First-principles data

A top Zn atom (originally bonded to 4 F and 1 O) carrying 2 OiPr (the surface has 2 F fewer) on fluorinated ZnO(10-10) in the wurtzite structure, 11.9×10¹⁴ F/cm² (1.34 nm² cell) was studied in r²SCAN+rVV10 (remark: the surface is metastable, as it has a lower form), where its Bader charge of the Zn atom equals 1.38 e, its net Bader charge of all ligands equals -1.20 e, its distance the Zn atom is displaced outwards equals 0.11 Å, its shortest bond length between the Zn atom and the surface equals 2.04 Å and its number of surface bonds retained by the Zn atom equals 2.